Calculated properties

When the first transition state in the aqueous cleavage of the Si-O bond of Si(OH)3-OSi(OH)3 (a cluster model of SiO2) by HF2⁻ (3 further explicit waters, etchant at 1 mol/L, associative path; at this point: Si-F forms and H transfer) is calculated with ωB97M-V/SMD//B3LYP-D4, the WBI(Si–O_leaving) is 0.70, the q_IAO(central Si) is 1.92 e, the IAO charge on the leaving O is -1.02 e and the forming-bond Si–F Wiberg index is 0.22.

We ran ωB97M-V/SMD//B3LYP-D4 on the second transition state in the aqueous cleavage of the Si-O bond of Si(OH)F2-OSi(OH)3 (a cluster model of SiO2) by HF (3 further explicit waters, etchant at 1 mol/L, associative path; at this point: H transfer) and found that its WBI(Si–O_leaving) is 0.45, its q_IAO(central Si) is 2.03 e and its IAO charge on the leaving O is -0.92 e.

When the first transition state in the aqueous cleavage of the Si-O bond of Si(OH)2F-OSiH3 (a cluster model of SiO2) by acetic acid (3 further explicit waters, etchant at 1 mol/L, associative path; at this point: Si-O forms and 2 H transfers) is calculated with ωB97M-V/SMD//B3LYP-D4, the WBI(Si–O_leaving) is 0.71, the q_IAO(central Si) is 1.94 e, the IAO charge on the leaving O is -1.02 e and the forming-bond Si–O Wiberg index is 0.38.

We ran ωB97M-V/SMD//B3LYP-D4 on the first-formed intermediate in the aqueous reaction of HF2⁻ with the SiO2 model cluster Si(OSiH3)(OH)2-OSiH3 that breaks the silicon–oxygen bond (3 further explicit waters, etchant at 1 mol/L, associative path; at this point: adduct) and found that its WBI(Si–O_leaving) is 0.55, its q_IAO(central Si) is 1.89 e, its IAO charge on the leaving O is -1.01 e and its Si-F WBO (newly formed bond) is 0.43.

When TS3 for Si–O cleavage by HF in the SiO2 cluster model Si(OH)2F-OSi(OH)3 in aqueous solution (3 further explicit waters, etchant at 1 mol/L, associative path; at this point: Si-O breaks) is calculated with ωB97M-V/SMD//B3LYP-D4, the WBI(Si–O_leaving) is 0.20, the q_IAO(central Si) is 2.01 e and the IAO charge on the leaving O is -0.89 e.

We ran ωB97M-V/SMD//B3LYP-D4 on the first intermediate in the aqueous cleavage of the Si-O bond of Si(OPO(OH)2)(OSiH3)2-OSiH3 (a cluster model of SiO2) by HF (3 further explicit waters, etchant at 1 mol/L, associative path; at this point: adduct) and found that its WBI(Si–O_leaving) is 0.67, its q_IAO(central Si) is 1.90 e, its IAO charge on the leaving O is -0.99 e and its Si-F WBO (newly formed bond) is 0.46.

When the second intermediate in the aqueous cleavage of the Si-O bond of SiF3-OSiH3 (a cluster model of SiO2) by water (helped by NH3) (3 further explicit waters, etchant at 1 mol/L, associative path; at this point: adduct) is calculated with ωB97M-V/SMD//B3LYP-D4, the WBI(Si–O_leaving) is 0.64, the q_IAO(central Si) is 1.99 e and the IAO charge on the leaving O is -1.02 e.

When the fourth intermediate in the aqueous cleavage of the Si-O bond of SiF3-OB(OH)3⁻ (a cluster model of borosilicate glass) by HF (3 further explicit waters, etchant at 1 mol/L, associative path; at this point: adduct) is calculated with ωB97M-V/SMD//B3LYP-D4, the WBI(Si–O_leaving) is 0.39, the q_IAO(central Si) is 1.98 e and the IAO charge on the leaving O is -0.73 e.

We ran ωB97M-V/SMD//B3LYP-D4 on the second intermediate in the aqueous cleavage of the Si-O bond of Si(OSiH3)2(OH)-OSiH3 (a cluster model of SiO2) by water (helped by ethylenediamine) (3 further explicit waters, etchant at 1 mol/L, associative path; at this point: adduct) and found that its WBI(Si–O_leaving) is 0.54, its q_IAO(central Si) is 1.84 e and its IAO charge on the leaving O is -1.03 e.

When the fifth transition state in the aqueous cleavage of the Si-O bond of Si(OSiH3)3-OH (a cluster model of SiO2) by HF with HCl (3 further explicit waters, etchant at 1 mol/L, its parts already together, associative path; at this point: Si-O breaks) is calculated with ωB97M-V/SMD//B3LYP-D4, the WBI(Si–O_leaving) is 0.23, the q_IAO(central Si) is 1.94 e and the IAO charge on the leaving O is -0.70 e.

When the first-formed intermediate in the aqueous reaction of HF2⁻ with the SiO2 model cluster SiF3-OSiF3 that breaks the silicon–oxygen bond (3 further explicit waters, etchant at 1 mol/L, associative path; at this point: adduct) is calculated with ωB97M-V/SMD//B3LYP-D4, the WBI(Si–O_leaving) is 0.61, the q_IAO(central Si) is 2.02 e and the IAO charge on the leaving O is -1.02 e.

When the first transition state in the aqueous cleavage of the Si-O bond of SiF3-OSiH3 (a cluster model of SiO2) by water (helped by NH4⁺) (3 further explicit waters, etchant at 1 mol/L, associative path; at this point: Si-O forms) is calculated with ωB97M-V/SMD//B3LYP-D4, the WBI(Si–O_leaving) is 0.78, the q_IAO(central Si) is 2.10 e, the IAO charge on the leaving O is -1.02 e and the forming-bond Si–O Wiberg index is 0.14.

We ran ωB97M-V/SMD//B3LYP-D4 on the first transition state in the aqueous cleavage of the Si-O bond of Si(OH)3-OSiH3 (a cluster model of SiO2) by H2O2 (keeping its O-O bond) (3 further explicit waters, etchant at 1 mol/L, associative path; at this point: Si-O forms and H transfer) and found that its WBI(Si–O_leaving) is 0.60, its q_IAO(central Si) is 1.88 e, its IAO charge on the leaving O is -1.04 e and its forming-bond Si–O Wiberg index is 0.37.

We ran ωB97M-V/SMD//B3LYP-D4 on TS2 (SiF3-OSiH3 + H2SO4, Si–O cleavage, SiO2 cluster model, aq.) (3 further explicit waters, etchant at 1 mol/L, its parts already together, associative path; at this point: H transfer) and found that its WBI(Si–O_leaving) is 0.47, its q_IAO(central Si) is 2.03 e and its IAO charge on the leaving O is -0.89 e.

We ran ωB97M-V/SMD//B3LYP-D4 on the first transition state in the aqueous cleavage of the Si-O bond of Si(CH3)2(OH)-OSiH3 (a cluster model of a low-k organosilicate) by F⁻ (3 further explicit waters, etchant at 1 mol/L, associative path; at this point: Si-F forms) and found that its WBI(Si–O_leaving) is 0.60, its q_IAO(central Si) is 1.69 e, its IAO charge on the leaving O is -1.04 e and its forming-bond Si–F Wiberg index is 0.22.

When the transition state in the aqueous cleavage of the Si-O bond of Si(CH3)2(OH)-OSi(OH)3 (a cluster model of a low-k organosilicate) by HF with H3O⁺ (3 further explicit waters, etchant at 1 mol/L, its parts already together, direct path with no adduct; at this point: Si-F forms, Si-O breaks and 3 H transfers) is calculated with ωB97M-V/SMD//B3LYP-D4, the WBI(Si–O_leaving) is 0.41, the q_IAO(central Si) is 1.68 e, the IAO charge on the leaving O is -0.95 e and the forming-bond Si–F Wiberg index is 0.38.